crystal  space group  system  method  EA [eV]  expt.
cadmium zinc sulfide CdZn2S3  Imm2, orthorhombic  (1 0 0) surface plane, 7.7 Å film  HISS  3.4  -
(11-20)-oriented rhombohedral BaCeO3 surface  R-3c, rhombohedral  6.2 Å film  HSE06 hybrid DFT  1.8  -
indium chloride InCl3  -  point defect Y_In in a sheet, 1 in 8  DFT (PBEsol)  4.2  -
(1 0 0)-oriented ScCuOS surface  P4/nmm, tetragonal  3.6 Å film  DFT (PBEsol)  3.3  -
(1 1 0)-oriented α-PbO2-type SnO2 surface  -  7.3 Å film  BEEF-vdW  6.0  SnO2 (rutile, P42/mnm): electron affinity 4.5 eV (approximate, from conduction band minimum versus vacuum)
(1 0 0)-oriented Li4CuNCl2 surface  Immm, orthorhombic  9.0 Å film  HSEsol  2.8  -
Pb4SSeTe2  C2/m  (010) surface, 6.6 Å film  r2SCAN meta-GGA  4.3  -
PdNiF6  R-3  (10-10) surface, 7.1 Å film  HSE06 hybrid DFT  7.9  -